CuFeTi₂O₆ (R3), neutral V_Ti (site 1 of 2), 40-atom cell by r2SCAN → largest local spin magnetic moment μ_spin 3.890 Bohr magnetons
VCl3, sheet by WC → largest local spin magnetic moment μ_spin 1.714 Bohr magnetons